Simulation summary

Formula; Symmetry; Case; Theory; Remark; Result
Ge–Si bond cleavage in Ge(SiH₃)(OH)₂-SiH₃ (a cluster model of SiGe) by HF₂⁻ in aqueous solution; -; 6 further explicit waters, etchant at 1 mol/L, associative path; ωB97M-V/C-PCM//B3LYP-D4; "this method missed its lab check; the change with temperature is unreliable; ωB97M-V's barriers for Ge and SiGe are far above those from measured etch rates"; log10 of the Eyring rate per bond in s⁻¹ (80 °C, 1 mol/L of etchant) -8.9
Mo₃Al; Pm-3n; vacancy-mediated rhenium diffusion, on Mo's site, paired with a vacancy of Mo; RPBE on r²SCAN geometries; not checked against measurements; solute-vacancy binding energy (positive if they attract) 0.14 eV
cubic gallium(III) phosphide; -; ruthenium incorporated on the gallium sublattice (Ru_Ga), charge +1, atom: P with 1 Ru at 2.27 Å and 3 Ga at 2.41 Å, 2.3 Å from the defect; HSE06 ΔSCF on r²SCAN geometries; "such values missed their lab check, which had only other elements; one k-point can split like atoms by about 0.3 eV"; core-level P 2p binding-energy shift (relative to the perfect crystal) 0.58 eV
organosilicate glass (SiCOH) with CH2 as a quarter of its bridges (modelled as Si32C16O48H32); -; reaction Si-C + HBr → Si-Br + H-C of one molecule with one Si-C bond, at one 1.87 Å bond picked for a low transition state, with the attacked Si bonded to 2 O and 2 C, and the leaving C to 2 H and 2 Si at angles of 109°, 110° and 111° to the bond; transition-state theory on r²SCAN+rVV10; "not checked against measurements; the glass is a bond-switching model; may be several orders of magnitude too high; the highest of 2 saddles; rough, as the saddle's unstable mode wasn't resolved; no tunnelling or back reaction"; "log10 of the rate constant in s⁻¹ (once the molecule is beside the bond, 25 °C) -11.6; log10 of the rate per bond in s⁻¹ (in equilibrium with the gas at 1 bar, 25 °C) -11.7"